At the RPBE on rescaled rev-vdW-DF2 geometries level, Ni/Si-terminated NiSi(010) with one Ni atom 1.6 Å below the surface replaced by Al (lattice constants ordered b < a < c) (remark: the same calculation in rev-vdW-DF2 missed its lab check on pure metals; metastable, as a structure with a displaced host atom lies lower) shows an Al_Ni defect formation energy (μ_Al from solid Al, μ_Ni from ferromagnetic bulk Ni) of 1.46 eV and a segregation energy relative to the equivalent site 5.0 Å below the surface (negative if this site is favored) of -0.43 eV.
At the r2SCAN level, an O vacancy with 2 N in place of 2 O beside it near the interface of amorphous SiO2 on amorphous InGaZnO4 (1.3 Å into the amorphous InGaZnO4 from interface 1) (remark: one site in one model; the glass itself may hold the carrier; the defect moves or rebonds away from this site; includes a wider rearrangement of the stack; an unsure charge correction; the same calculation in HSE06 missed its lab check) shows a thermodynamic transition level ε(+3/+2) relative to the valence band maximum of amorphous InGaZnO<sub>4</sub> of 0.65 eV.